ZrCr$_{3}$Ge$_{2}$ (zirconium chromium germanide) in #194 / r2SCAN / calculated band gap 0.00 eV
Ba$_{2}$AcPaN$_{4}$ (barium actinium protactinium nitride) in #10 / HSE06 / calculated band gap 0.46 eV
La$_{2}$Ni$_{4}$SbAs$_{3}$ in #115 / r2SCAN / reflectance (450 nm) 42 % / reflectance (550 nm) 47 % / reflectance (633 nm) 46 % / reflectance (650 nm) 46 %
Na$_{2}$Sr$_{3}$CeS$_{6}$ (sodium strontium cerium sulfide) in #12 / r²SCAN+rVV10 shifted to the HSE06 gap / refractive index at 589 nm (along b) 2.36 / refractive index at 589 nm (nearly perpendicular to the bc plane) 2.38 / refractive index at 589 nm (at 5° from c) 2.44